compound  functional  work of separation [J/m²]  shortest distance across [Å]  interface dipole [eV]
monoclinic XeF$_4$(10$\bar{2}$)/tetragonal CuGaSe$_2$(110)  r2SCAN+rVV10  1.15  1.77  2.39